## HfSiW in Pnma, No. 62, Ir_W, 1 in 8
HSE06 results
substitution energy: -0.29 eV

## Mo3NbSe6Te2 in P1, No. 1, Bi_Te (next to 1 Mo and 2 Nb), 1 in 4
r²SCAN+D3(BJ) results
substitution energy: 0.91 eV

## La3ScO6 in Cmc21, P substituting for O (site 1 of 4), 1 in 24
r²SCAN+D3(BJ)-ATM results
substitution energy: 7.00 eV

## As3Ga3Ti10 in P-62m, No. 189, Hf_Ti (next to 2 As, 3 Ga and 10 Ti), 1 in 20
SevenNet-l3i5 (machine-learned potential) results
substitution energy: 0.07 eV

## Bi2KNa2Rb3 in P3m1, No. 156, Se_Bi (site 1 of 2), 1 in 8
r²SCAN+rVV10 results
remark: doubtful: it includes the strain energy of another functional's geometry
substitution energy: -0.97 eV

## B2 AlPd in Pm-3m, No. 221, vanadium dopant on an aluminum site, 1 in 16
MACE-MPA-0 (machine-learned potential) results
substitution energy: 1.73 eV

## BaCu3O4 in Cmmm, No. 65, Mg_Cu (site 1 of 2), 1 in 12
r2SCAN results
remark: doubtful
substitution energy: -3.29 eV

## Ga2MgN4Si in I-42m, No. 121, Cd_Ga, 1 in 10
MS0 results
remark: doubtful: it includes the strain energy of another functional's geometry
substitution energy: 3.94 eV

## IrMgO4 in Pnc2, No. 30, P_O (next to 2 Ir and 1 Mg), 1 in 16
HSE06 results
remark: doubtful: the cells may be in different spin or electronic states, so their differences needn't come from the stated change
substitution energy: -0.09 eV

## BiInO4 in Cmmm, No. 65, Cl_O (next to 2 Bi and 1 In), 1 in 16
PBEsol results
substitution energy: 0.96 eV

## CuF3 (copper trifluoride) in Im-3, No. 204, Pt_Cu, 1 in 8
r²SCAN+D3(BJ) results
remark: doubtful
substitution energy: -0.65 eV

## Ba3Rh4Sn4 in I-42m, No. 121, Ga_Sn, 1 in 12
PBEsol results
substitution energy: 0.34 eV

## Pd9Sc2Te in P4/mmm, No. 123, Se_Te, 1 in 4
PBEsol results
substitution energy: 0.75 eV

## CuGa3Pd4Y2 in C222, No. 21, Li_Pd (site 2 of 3), 1 in 12
PBEsol results
remark: doubtful: it relaxed to a cell whose proportions differ from the given one's by over 8%
substitution energy: 1.01 eV

## CSi6V10 in P-31m, No. 162, Ta_V (site 3 of 3), 1 in 20
optB88-vdW results
remark: doubtful: it includes the strain energy of another functional's geometry
substitution energy: -0.18 eV

## B20 PtAl in P213, Cu substituting for Pt, 1 in 16
HSE06 results
substitution energy: 1.55 eV